Simulation summary

We ran r2SCAN on GaAlAsSb (space group P3m1, no. 156) (+1.6% uniaxial strain along [0001]) and found that its strain energy is 2.614 meV per atom and its uniaxial stress (+ tensile, − compressive) is 2.028 GPa.

We ran PBE+D3 on α-LiAlO2 (space group R-3m) (at 12 GPa) and found that its average electron effective mass is 0.55 m_0.

We ran PBEsol on ScIn$_{2}$AlO$_{6}$ (space group R3, no. 146) (+2% uniaxial strain along [1-100]) and found that its average transverse strain is -0.643 %.

We ran optB86b-vdW on lutetium niobate (space group P$\bar{4}$m2, no. 115) (remark: doubtful: it includes the strain energy of another functional's geometry) and found that its formation energy is -3.1 eV/atom.